| Formula | Case | Theory | Minimum Hf–Cl bond length [Å] | Distance from Hf to its farthest bonded Cl neighbor [Å] | Minimum Hf–O bond distance to the substrate [Å] | d_max(Hf–O) to the surface [Å] | Height z (z = 0 at the top heavy atom of the adsorbate-free surface) [Å] |
|---|---|---|---|---|---|---|---|
| α-quartz SiO2(0001) with 9.7 geminal silanols per nm² | Hf atom (bonded to 4 Cl, and to 2 O of the surface) of intact adsorbed HfCl4, coverage 0.70 per nm² | r2SCAN+rVV10 | 2.32 | 2.44 | 2.29 | 2.38 | 1.8 |